Calculated properties

Formula & Space group & Method & Result \\
\hline
Rb2WCl6 & C2/m, No. 12 & r²SCAN+U+rVV10 & mean Bader charge (Rb) 0.88 e; mean Bader charge (W) 2.13 e; mean Bader charge (Cl) -0.65 e \\
SrNbO3 & P4/mbm, No. 127 & r²SCAN & unscreened plasma energy of free electrons 4.74 eV; least unscreened plasma energy over polarisations 4.68 eV; lowest plasmon 2.22 eV; width of clear window above plasmon 2.71 eV; plasmonic quality −ε1/ε2 at 633 nm 4.6; sunlight absorbed by an opaque piece 35 % \\
Sc3FeSn3 & C2/m, No. 12 & r²SCAN & mean Bader charge (Sc) 1.46 e; mean Bader charge (Fe) -0.36 e; mean Bader charge (Sn) -1.34 e \\
Mn2AlSi & I4/mmm, No. 139 & r²SCAN & volume 12.9 Å³/atom \\
CaYGa6 & Pmm2, No. 25 & r²SCAN & formation energy -0.44 eV/atom \\
GaTaO4 & C2/m & r²SCAN & bulk over shear modulus 3.19; longitudinal sound speed 6.19 km/s; transverse sound speed 2.91 km/s; mean sound speed 3.27 km/s; Debye temperature 420 K; minimum lattice thermal conductivity 1.2 W/(m K) \\
Sc4PtCu2Ga & R-3m, No. 166 & r²SCAN & bulk modulus 106 GPa \\
Zn3Al2Te6 & R3 & r²SCAN+rVV10 & bulk modulus 39 GPa \\